DFT results

formula & symmetry & theory & result \\
\hline
Sc2AuSi & Amm2 & DFT (r2SCAN) & mean Bader basin volume (Sc) 11.5 Å³; mean Bader basin volume (Au) 29.5 Å³; mean Bader basin volume (Si) 25.8 Å³ \\
KP2TeO8 & P-3 & DFT (r2SCAN) & mean Bader basin volume (K) 21.9 Å³; mean Bader basin volume (P) 3.0 Å³; mean Bader basin volume (Te) 11.0 Å³; mean Bader basin volume (O) 16.4 Å³ \\
LiYOTe & P4/nmm & DFT (r2SCAN) & mean Bader basin volume (Li) 3.7 Å³; mean Bader basin volume (Y) 14.2 Å³; mean Bader basin volume (O) 13.5 Å³; mean Bader basin volume (Te) 46.3 Å³ \\
C₁₂H₈Cu₂N₄S₃ & P2/c & r2SCAN+rVV10 & mean Bader basin volume (Cu) 13.3 Å³; mean Bader basin volume (C) 10.5 Å³; mean Bader basin volume (N) 16.2 Å³; mean Bader basin volume (H) 6.2 Å³; mean Bader basin volume (S) 25.6 Å³ \\
ZnAgLiF₄ & Imma & DFT (r2SCAN) & mean Bader basin volume (Li) 3.2 Å³; mean Bader basin volume (Ag) 20.3 Å³; mean Bader basin volume (Zn) 9.0 Å³; mean Bader basin volume (F) 14.0 Å³ \\
Zr3Al3Si2 & P-62m & DFT (r2SCAN) & mean Bader basin volume (Zr) 15.5 Å³; mean Bader basin volume (Al) 15.5 Å³; mean Bader basin volume (Si) 24.5 Å³ \\
BaZnTi2O6 & C2/c & DFT (r2SCAN) & mean Bader basin volume (Ba) 25.3 Å³; mean Bader basin volume (Zn) 11.7 Å³; mean Bader basin volume (Ti) 7.9 Å³; mean Bader basin volume (O) 16.7 Å³ \\
ZrU₂Rb₂S₆ & C2/m & r2SCAN+rVV10 & mean Bader basin volume (Rb) 28.3 Å³; mean Bader basin volume (U) 20.8 Å³; mean Bader basin volume (Zr) 13.3 Å³; mean Bader basin volume (S) 32.0 Å³ \\